DFT results

Q: What does r2SCAN+rVV10 give for CoCp(CO)2 adsorbed on dried amorphous SiO2, with strained, exposed Si and 1.4 free OH per nm² (not dissociated, surface concentration 0.69E14 cm-2) (remark: one small patch, and a learned potential made the glass; the surface is metastable, as it has a lower form; at best metastable, as a reacted form is lower in r2SCAN+rVV10)?
A: The surface distortion energy is 0.89 eV, the E_def(adsorbate) is 0.14 eV, the interaction energy of adsorbate and substrate frozen in their adsorbed geometries is -1.88 eV and the non-local van der Waals contribution to the adsorption energy is -0.47 eV.

Task: estimate the r2SCAN+rVV10 result for WCl5 on hydroxylated m-HfO2(-111) (2.3 terminal OH, 2.3 bridging OH, 2.3 H2O per nm²) (not dissociated, surface concentration 0.76E14 cm-2) (remark: a bond of the surface opens).
Answer: surface distortion energy 4.18 eV, E_def(adsorbate) 1.92 eV, interaction energy of adsorbate and substrate frozen in their adsorbed geometries -9.34 eV, non-local van der Waals contribution to the adsorption energy -0.61 eV, ΔZPE_ads 0.03 eV and highest harmonic vibrational frequency of the adsorbate 376 cm-1

Q: What does r2SCAN+rVV10 give for SiH2(NHtBu)2 adsorbed on bare α-Al2O3(0001) (not dissociated, surface concentration 0.73E14 cm-2) (remark: partly dissociated, with a bond stretched by over 18%; a bond of the surface opens)?
A: The surface distortion energy is 1.91 eV, the E_def(adsorbate) is 4.33 eV, the interaction energy of adsorbate and substrate frozen in their adsorbed geometries is -9.42 eV and the non-local van der Waals contribution to the adsorption energy is -0.73 eV.

Task: estimate the r2SCAN+rVV10 result for SiMeCl3 adsorbed on bare anatase TiO2(101) (not dissociated, surface concentration 0.86E14 cm-2) (remark: at best metastable, as a reacted form is lower in r2SCAN+rVV10).
Answer: surface distortion energy 0.04 eV, E_def(adsorbate) 0.02 eV, interaction energy of adsorbate and substrate frozen in their adsorbed geometries -0.87 eV and non-local van der Waals contribution to the adsorption energy -0.39 eV

Q: What does r2SCAN+rVV10 give for clean RuO2(110) with adsorbed MoOCl4 (not dissociated, surface concentration 0.85E14 cm-2) (remark: the slab's magnetism is unchecked; the slab's magnetism is probably much exaggerated; at best metastable, as a reacted form is lower in r2SCAN+rVV10)?
A: The surface distortion energy is 0.21 eV, the E_def(adsorbate) is 0.52 eV, the interaction energy of adsorbate and substrate frozen in their adsorbed geometries is -3.24 eV, the non-local van der Waals contribution to the adsorption energy is -0.56 eV, the ΔZPE_ads is 0.01 eV and the highest harmonic vibrational frequency of the adsorbate is 913 cm-1.

Task: estimate the r2SCAN+rVV10 result for HI adsorbed on silicon (100)-(2×1) terminated with one H per dimer atom (not dissociated, surface concentration 0.85E14 cm-2).
Answer: surface distortion energy 0.00 eV, E_def(adsorbate) 0.00 eV, interaction energy of adsorbate and substrate frozen in their adsorbed geometries -0.16 eV, non-local van der Waals contribution to the adsorption energy -0.13 eV, ΔZPE_ads 0.01 eV and highest harmonic vibrational frequency of the adsorbate 2284 cm-1

Q: What does r2SCAN+rVV10 give for C2H6 adsorbed on a freestanding MoS2 monolayer with one S vacancy per 16 top-layer S sites (not dissociated, surface concentration 0.72E14 cm-2)?
A: The surface distortion energy is 0.00 eV, the E_def(adsorbate) is 0.00 eV, the interaction energy of adsorbate and substrate frozen in their adsorbed geometries is -0.24 eV and the non-local van der Waals contribution to the adsorption energy is -0.17 eV.

Q: What does r2SCAN+rVV10 give for HNMe2 adsorbed on bare Ge(100), with buckled dimers (p(2×2)) (coverage 0.78 per nm², intact)?
A: The surface distortion energy is 0.13 eV, the E_def(adsorbate) is 0.04 eV, the interaction energy of adsorbate and substrate frozen in their adsorbed geometries is -1.80 eV and the non-local van der Waals contribution to the adsorption energy is -0.28 eV.

Q: What does r2SCAN+rVV10 give for adsorbed H atom on the bare (10-10) surface of AlN (1.08/nm² coverage)?
A: The surface distortion energy is 0.95 eV, the interaction energy of adsorbate and substrate frozen in their adsorbed geometries is -3.55 eV, the non-local van der Waals contribution to the adsorption energy is -0.04 eV, the ΔZPE_ads is 0.31 eV and the highest harmonic vibrational frequency of the adsorbate is 3331 cm-1.

Task: estimate the r2SCAN+rVV10 result for imidazole adsorbed on TiN(111), with a full layer of O in the places of the next N (coverage 1.08 per nm², intact) (remark: an idealized termination; a bond of the surface opens).
Answer: surface distortion energy 1.38 eV, E_def(adsorbate) 0.06 eV, interaction energy of adsorbate and substrate frozen in their adsorbed geometries -2.38 eV and non-local van der Waals contribution to the adsorption energy -0.16 eV

Task: estimate the r2SCAN+rVV10 result for C2H6 adsorbate on the clean (111) surface of copper (not dissociated, surface concentration 1.14E14 cm-2).
Answer: surface distortion energy 0.00 eV, E_def(adsorbate) 0.00 eV, interaction energy of adsorbate and substrate frozen in their adsorbed geometries -0.27 eV and non-local van der Waals contribution to the adsorption energy -0.19 eV

Task: estimate the r2SCAN+rVV10 result for AlMe3 adsorbed on fluorinated bixbyite In2O3(111), with 3.4 bridging F per nm² (not dissociated, surface concentration 0.56E14 cm-2) (remark: at best metastable, as a reacted form is lower in r2SCAN+rVV10).
Answer: surface distortion energy 0.46 eV, E_def(adsorbate) 1.24 eV, interaction energy of adsorbate and substrate frozen in their adsorbed geometries -3.77 eV and non-local van der Waals contribution to the adsorption energy -0.45 eV